When 3C-SiC (F$\bar{4}$3m) (under +1.5% shear between [001] and [110]) is calculated with PET-OMAD-S (machine-learned potential), the total energy per atom referenced to zero strain is 1.612 meV per atom and the τ is 3.338 GPa.
When ordered PtGe$_{0.5}$Si$_{0.5}$ (P2$_1$/m) ((010) plane strained biaxially by +0.5%) is calculated with PET-OMat-S (machine-learned potential), the total energy per atom referenced to zero strain is 0.389 meV per atom and the average in-plane normal stress (+ tensile, − compressive) is 0.736 GPa.